First-principles data

rhombohedral FrLuSe2 (space group R-3m, No. 166), +1.6% (10-10) biaxial strain by SCAN+rVV10 → strain energy Es 3.900 meV atom⁻¹, avg. in-plane stress (+ = tension) 1.312 GPa
cubic TaRuAs (space group F-43m, No. 216), -1.5% (111) biaxial strain by PET-OMat-S (machine-learned potential) → strain energy Es 6.005 meV atom⁻¹, avg. in-plane stress (+ = tension) -3.755 GPa
cubic ordered Ga0.75Al0.25N (space group P-43m, No. 215), +2.4% (001) biaxial strain, out-of-plane dimension fixed by r2SCAN → strain energy Es 17.01 meV atom⁻¹, avg. in-plane stress (+ = tension) 9.709 GPa
orthorhombic RbBa2TaO5 (space group Immm, No. 71), -0.8% (010) biaxial strain by SevenNet-l3i5+D3(BJ) (machine-learned potential) → strain energy Es 1.384 meV atom⁻¹, avg. in-plane stress (+ = tension) -1.561 GPa
PdAl (space group P213), +1% biaxial strain in the (001) plane by PET-MAD-S 1.6 (machine-learned potential) → strain energy Es 2.172 meV atom⁻¹, avg. in-plane stress (+ = tension) 2.394 GPa
alpha-quartz silicon dioxide (space group P3221, No. 154), +1% (0001) biaxial strain by r2SCAN → strain energy Es 0.679 meV atom⁻¹, avg. in-plane stress (+ = tension) 0.859 GPa
trigonal Y2CN2O2 (space group P-3m1, No. 164), +2.25% shear deformation between [11-20] and [1-100] by optB88-vdW → strain energy Es 1.068 meV atom⁻¹, shearing stress 1.082 GPa
rhombohedral AlSiP (space group R3m, No. 160), +1.5% (11-20) biaxial strain by r2SCAN → strain energy Es 5.635 meV atom⁻¹, avg. in-plane stress (+ = tension) 2.908 GPa
Zn3Al (space group C2/m), -2% biaxial strain in the (010) plane by PBEsol (remark: doubtful: the k-mesh, or the interpolation on it, may be too coarse) → strain energy Es 4.236 meV atom⁻¹, avg. in-plane stress (+ = tension) -1.705 GPa
orthorhombic Rb2AuCl (space group Cmcm, No. 63), [010] axis strained uniaxially by -2.4% by TM → strain energy Es 1.975 meV atom⁻¹, uniaxial tensile stress (negative in compression) -0.735 GPa
trigonal CsKNaSb (space group P-3m1, No. 164), -4.5% axial strain along [11-20] at fixed cross-section by LDA → strain energy Es 8.701 meV atom⁻¹, uniaxial tensile stress (negative in compression) -1.725 GPa
L10 NiFe (space group P4/mmm), +3% uniaxial strain along [100] by TPSS (remark: doubtful) → strain energy Es 9.135 meV atom⁻¹